DD-PBE0 on HSE06 geometries run on 4H-SiC (P63mc), Cr on Si's site, 4H polytype, charge -1, spin 3/2, on the quasi-cubic site of Si, about Cs symmetry, nucleus: Si with 4 C at 1.86 to 1.90 Å, 3.05 Å from the atom with the most spin, mean of 2 alike (remark: the isotropic part lacks core polarization) finished: ²⁹Si isotropic hyperfine coupling constant = -9.76 MHz, A_dip(²⁹Si) (A∥ = A_iso + 2A_dip) = -0.84 MHz
rev-vdW-DF2 run on BO adsorbed on Si-terminated PtSi(011) (axes b < a < c) finished: nearest-neighbour B_ads–Pt_surf distance = 2.08 angstrom, nearest-neighbour B_ads–Si_surf distance = 2.35 angstrom, nearest-neighbour O_ads–Si_surf distance = 1.77 angstrom, internal B-O bond length of the adsorbate = 1.34 angstrom
PBE0-D3(BJ)//ωB97X-D3(BJ) run on the gas-phase dissociative ionization e⁻ + EtCpH → C7H9⁺ (SMILES C[CH]C1=CC=CC1) + H + 2 e⁻, parent molecule: 1-ethylcyclopentadiene finished: Eth (thermochemical, 0 K) = 9.71 eV
PBE0-D3(BJ)//ωB97X-D3(BJ) run on gas-phase ion-pair formation e⁻ + TaCl5(NCMe) → TaCl5⁻ + MeCN⁺ + e⁻, NCMe: acetonitrile (remark: not checked against measurements) finished: Eth (thermochemical, 0 K) = 10.14 eV
ωB97M-V/C-PCM//B3LYP-D4 with no outer waters run on aqueous 1:1 reaction of [Au(H2O)4]³⁺ with the C3H2O4²⁻ anion yielding [Au(C3H3O4)(OH)(H2O)2]⁺ plus H2O, ligand, in any protonation state: malonate (remark: the same calculation in ωB97M-V/SMD missed its lab check) finished: base-10 logarithm of the binding constant K at 25 °C = 68.8
r2SCAN-D4//PBE0-D3(BJ) run on gas-phase reaction Ge(OEt)4 → Ge(OH)(OEt)3 + C2H4 (remark: not checked against measurements) finished: molar enthalpy of reaction, Δ_rH_m, at 298 K = 62.8 kJ mol⁻¹
DFT (r2SCAN) run on Ti5Si3 (P63/mcm), oxygen trapped by the silicon vacancy, oxygen with 3 Ti in its first coordination shell finished: lowest of the three local vibrational mode energies of O (host atoms fixed) = 37 meV, second-lowest of the three local vibrational mode energies of O (host atoms fixed) = 38 meV, highest vibrational mode energy ħω of O (host atoms fixed) = 46 meV
HISS + one-dimensional multiphonon theory with HSE06 coupling run on monoclinic Ga2O3, Ga-site Cr (Cr_Ga), 4-fold O-coordinated Ga site, mean distance 1.84 Å, total magnetic moment 1 μB for q = +2 and 2 μB for q = +1, metastable configuration for q = +1 (remark: the host also self-traps holes; the repulsion is overstated; such values missed their lab check badly, and real capture can be far faster) finished: direct MPE hole capture cross section at 300 K (initial charge +1) = 3.6e-21 cm²